Computed values

Ag3Mn3S8V in R-3m, No. 166 by DFT-HSE06 -> largest spin moment on one atom 3.965 μB
CoLaPdSb2 in P4/nmm, No. 129 by SCAN -> density of states within about 0.2 eV of the Fermi level 0.393 states/eV per atom
Fe2Ge3Mn in Cmmm, No. 65 by BEEF-vdW -> net moment 0.8 μB per atom
Co5Pd in P-3m1 by PET-OMat-S (machine-learned potential) -> bulk modulus 178 GPa
Ir5Ni3 in I-4m2, No. 119, (001) plane strained biaxially by -1.6% by DFT-r2SCAN -> lattice constant a 3.652 Å, lattice constant c 15.32 Å, density 18.48 g/cm³, mean distance to the nearest neighbour 2.584 Å, shortest distance from Ni to its first shell of neighbours 2.582 Å, longest distance from Ni to its first shell of neighbours 2.701 Å
Ru3V2Y in P4/mmm, No. 123, under 6 GPa by DFT-r2SCAN (remark: doubtful: the average over energy may be far from the value at the Fermi level itself, and can even change the other way) -> density of states within about 0.2 eV of the Fermi level 0.779 states/eV per atom
MgMo2N4Zn in P-3m1, No. 164, uniaxial [0001] strain of -3.6%, laterally clamped by DFT-HSE06 -> calculated smallest direct gap 2.471 eV
Al5PSb4 in R3m, +1% biaxial strain in the (0001) plane by DFT-PBEsol (remark: doubtful: the gap is so narrow that the bands may be inverted) -> hole mass (harmonic mean over directions) 0.184 m_e
CHf3Mg in Pm-3m, No. 221 by DFT-PBEsol (remark: doubtful: two programs disagree under PBEsol) -> volume 18 Å³ per atom
AlPd4Zn3 in I4/mmm, No. 139 by DFT-HSE06 (remark: without LO-TO splitting) -> top optical phonon 271 cm⁻¹
CuMn4Pt2Zn in C222, No. 21 by SevenNet-l3i5 (machine-learned potential) (remark: without LO-TO splitting) -> top optical phonon 253 cm⁻¹
As4Bi4GaIn7 in Pm, No. 6, -0.5% [010] uniaxial strain by PET-OMAD-S (machine-learned potential) -> volume 32 Å³ per atom
Bi8Ga3In5 in C2/m, No. 12 by DFT-PBEsol -> energy of formation 0.1 eV per atom
C6Cl2N2S4 in P21/c, at 6 GPa by rVV10 -> calculated smallest direct gap 0.585 eV
Cl2CrH4O2 in C2/m, No. 12, 120° spiral spin structure by DFT-PBEsol -> net moment 0.0 μB per atom
HfW4Zr in F-43m, No. 216, lattice fixed to that of HfZrCo4 by HSE12s+SOC -> calculated band gap 0.0 eV
Nb2PtPd3 in Pmm2, +1.5% biaxial strain in the (100) plane, other dimensions held by DFT-PBEsol -> density of states within about 0.2 eV of the Fermi level 0.621 states/eV per atom, energy relative to the unstrained cell 11.07 meV/atom, mean in-plane stress, positive in tension 7.708 GPa
Co10NbW in P312, No. 149 by optPBE-vdW -> net moment 0.8 μB per atom
Al4Pd2Sc3 in P-6, No. 174 by DFT-HSE06 -> volume 18 Å³ per atom
C3Sb2Ta5 in R-3m, No. 166 by DFT-HSE06 -> energy of formation -0.4 eV per atom
CaCd2Cs2Te4 in C2/m, No. 12 by DFT (LDA) -> mean electron mass 0.18 electron masses
Cu2LuO2ScSe2 in P4mm, No. 99, -1.5% [110] uniaxial strain by DFT-r2SCAN -> mean electron mass 1.36 electron masses
Sc3Ni2Cu in P-3m1, -1.6% biaxial strain in the (0001) plane by HISS -> density of states within about 0.4 eV of the Fermi level 0.488 states/eV per atom, energy relative to the unstrained cell 4.565 meV/atom, mean in-plane stress, positive in tension -2.789 GPa
monoclinic CaGe2O5 by mBJ -> mean electron mass 0.43 electron masses